Simulation summary

With r²SCAN, we obtain for Ni replacing Cu at the (211) twin in θ CuAl2 (solute on the Cu site 0.7 Å away from the interface plane, boundary area of 0.74 nm² per solute atom) (remark: not checked against measurements) an impurity segregation energy with respect to a substitutional lattice site in bulk CuAl2 (negative if bound) of 0.18 eV.
With r²SCAN, we obtain for Al substituting for Cu at the coincidence interface of Al-terminated θ-CuAl2(001) with Ta-terminated WC-type TaN(0001) (antisite atom placed on the most open Cu site, one per 1.08 nm², 3:15 surface cells matched, rotation angle 15°, TaN strains 0.1% and -3.7%) (remark: not checked against measurements; an idealized interface, with no sites tried inside the TaN) an impurity segregation energy with respect to a substitutional lattice site in bulk CuAl2 (negative if bound) of -0.47 eV.